Simulation summary

| Formula | Symmetry | Theory | Nearest neighbours (Y–S) [Å] | Nearest neighbours (Y–Si) [Å] |
|---|---|---|---|---|
| orthorhombic Y₇SiS₅ | Cmcm | DFT-r2SCAN | 2.69 | 2.86 |